Q: What does dielectric-dependent range-separated hybrid r2SCAN give for Mo on W's site beside an adatom of H in free-standing monolayer 2H-WS2?
A: The most stable charge with Fermi level in mid gap is 0.00 e, the highest stable charge is 1 e and the lowest stable charge is -1 e.

Q: What does r2SCAN+rVV10 give for Ta on W's site in free-standing monolayer WSe2 (2H) under 2% biaxial tension?
A: The most stable charge with Fermi level in mid gap is -1 e.

Q: What does hybrid DFT (HSE06) give for H_ad–Ti_Mo complex, free-standing 2H-phase MoS2 single layer (remark: a charge is only barely stable)?
A: The most stable charge with Fermi level in mid gap is -1 e, the highest stable charge is 1 e and the lowest stable charge is -1 e.